Computed values

Within r2SCAN with semicore states, an O atom (bonded to 2 In and 1 Ga at 1.88 to 2.25 Å) in non-crystalline In–Ga–Zn oxide with [In]:[Ga]:[Zn] = 10:1:1 (quenched, defect-free, sample ID 6) (remark: such values missed their lab check; a learned potential made the glass) is found to have a ¹⁷O quadrupole coupling constant (C_Q) of 4.54 MHz.
Within HSE06 on r2SCAN geometries, an O atom (neighbours Ga at 1.83 Å (which has 4 O), Ga at 1.87 Å (4 O), In at 2.20 Å (6 O); 3.54 Å from the defect) at interstitial H (charge -1; as H on metal; nearest metals Zn at 1.6 Å, Zn at 1.8 Å, In at 2.6 Å, Ga at 3.1 Å and Ga at 3.4 Å) in non-crystalline In–Ga–Zn oxide with [In]:[Ga]:[Zn] = 2:3:1 (remark: such values missed their lab check; a learned potential made the glass; usually not the lowest form at this charge; includes a lasting rearrangement of the glass) is found to have a ¹⁷O quadrupole coupling constant (C_Q) of 4.25 MHz and an electric-field-gradient (EFG) asymmetry η of 0.85.
An O atom (bonded to 3 In; 3.62 Å from the defect) at interstitial H (charge -1; as H on metal; nearest metals In at 1.9 Å, In at 2.0 Å, In at 2.9 Å, In at 3.3 Å and In at 3.4 Å) in amorphous In2O3 was studied in r2SCAN (remark: such values missed their lab check; a learned potential made the glass; the structure isn't a minimum in HSE06; usually not the lowest form at this charge), where its ¹⁷O quadrupole coupling constant (C_Q) equals 5.32 MHz and its electric-field-gradient (EFG) asymmetry η equals 0.60.
An O atom (bonded to 3 In and 1 Ga; 3.11 Å from the defect) at an O vacancy with one H 2.1 Å away (charge -1; as H on metal; the missing O was bonded to 1 In and 2 Ga; the metals nearest to the vacant site are Ga at 1.4 Å, In at 1.7 Å, Ga at 2.5 Å, Ga at 3.4 Å and Ga at 3.4 Å) in amorphous ternary oxide containing indium and gallium in a mole ratio of 1 to 1 was studied in HSE06 on r2SCAN geometries (remark: such values missed their lab check; a learned potential made the glass; the structure isn't a minimum in HSE06; metals trap two of the electrons, and in HSE06 such forms are almost never as stable as charge +1; the sign means little, as η is near 1), where its ¹⁷O quadrupole coupling constant (C_Q) equals -1.31 MHz.
Within HSE06 on r2SCAN geometries, an O atom (neighbours Ga at 1.86 Å (which has 3 O), Ga at 1.91 Å (5 O), Ga at 1.96 Å (5 O); 2.92 Å from the defect) at interstitial H (charge -1; as H on metal; nearest metals Ga at 1.5 Å, Ga at 2.5 Å, Ga at 2.8 Å, Ga at 2.9 Å and Ga at 2.9 Å) in amorphous Ga-Zn oxide (Ga:Zn = 5:1) (remark: such values missed their lab check; a learned potential made the glass; usually not the lowest form at this charge; includes a lasting rearrangement of the glass; the sign means little, as η is near 1) is found to have a ¹⁷O quadrupole coupling constant (C_Q) of -4.25 MHz and an electric-field-gradient (EFG) asymmetry η of 0.99.
Within r2SCAN with semicore states, an O atom (bonded to 3 In and 1 Zn at 2.04 to 2.26 Å) in non-crystalline In–Ga–Zn oxide with [In]:[Ga]:[Zn] = 5:1:3 (quenched, defect-free, sample ID 5) (remark: such values missed their lab check; a learned potential made the glass) is found to have a ¹⁷O quadrupole coupling constant (C_Q) of 1.58 MHz.
An O atom (of a hydroxyl; neighbours Zn at 2.04 Å (which has 4 O), Zn at 2.05 Å (4 O), In at 2.14 Å (5 O); H at 0.979 Å; 0.98 Å from the defect) at interstitial H (charge +1; as a hydroxyl; nearest metals In at 2.5 Å, Zn at 2.5 Å, Zn at 2.6 Å, Zn at 2.8 Å and Zn at 2.8 Å) in amorphous ternary oxide containing indium and zinc in a mole ratio of 1 to 5 was studied in HSE06 on r2SCAN geometries (remark: such values missed their lab check; a learned potential made the glass; includes a lasting rearrangement of the glass), where its ¹⁷O quadrupole coupling constant (C_Q) equals -5.25 MHz and its electric-field-gradient (EFG) asymmetry η equals 0.67.
An O atom (bonded to 4 In at 2.12 to 2.29 Å) in non-crystalline In–Ga–Zn oxide with [In]:[Ga]:[Zn] = 4:1:1 (quenched, defect-free, sample ID 5) was studied in LAK on r2SCAN geometries (remark: such values missed their lab check; a learned potential made the glass), where its ¹⁷O quadrupole coupling constant (C_Q) equals -1.28 MHz.